Simulation summary

* In1 O3 Si1 (P-31m, no. 162), (10-10) surface plane: r2SCAN meta-GGA E_vac − E_VBM 7.88 eV
* B1 Te1 (P63/mmc, no. 194), (0001) surface plane: r2SCAN+rVV10 E_vac − E_VBM 4.83 eV
* Y2FeCrO6 (P21/c), (111) surface: r2SCAN+U E_vac − E_VBM 5.58 eV
* Cu1 In1 Mg1 Te3 (I-42d, no. 122), (110) surface plane: r2SCAN meta-GGA E_vac − E_VBM 5.11 eV
* calcium metaniobate (CaNb2O6) (Pbcn, no. 60), (010) surface plane: r2SCAN+rVV10 E_vac − E_VBM 7.65 eV
* stannite Ag2CdGeSe4 (I-42m), (001) surface: r2SCAN+rVV10 E_vac − E_VBM 5.27 eV
* Ge1 Mg1 O6 Te1 (P42nm, no. 102), (100) surface plane: r2SCAN+rVV10 E_vac − E_VBM 8.25 eV
* Cu1 Nd1 S3 Sr1 (Pnma, no. 62), (101) surface plane: r2SCAN meta-GGA (remark: 4f levels left out) E_vac − E_VBM 4.84 eV
* As1 Cu1 Ge1 S1 (Cc, no. 9), (010) surface plane: r2SCAN meta-GGA E_vac − E_VBM 5.17 eV
* rubidium monouranate (Rb2UO4) (I4/mmm, no. 139), (001) surface plane: r2SCAN+rVV10 E_vac − E_VBM 3.76 eV
* As2 Cu1 O6 (C2/m, no. 12), (001) surface plane: r2SCAN+U E_vac − E_VBM 7.83 eV
* Hf1 O6 Ti2 (C2/m, no. 12), (10-1) surface plane: r2SCAN meta-GGA E_vac − E_VBM 7.22 eV
* Hg3TeSe2 (Cc), (010) surface: r2SCAN meta-GGA E_vac − E_VBM 5.30 eV
* CdZn4TeSe4 (Imm2), (100) surface: r2SCAN meta-GGA E_vac − E_VBM 5.81 eV
* sodium metathioborate (NaBS2) (R-3c, no. 167), (0001) surface plane: r2SCAN meta-GGA E_vac − E_VBM 5.46 eV
* Cd2 S1 Se1 (P3m1, no. 156), (11-20) surface plane: r2SCAN+rVV10 E_vac − E_VBM 6.11 eV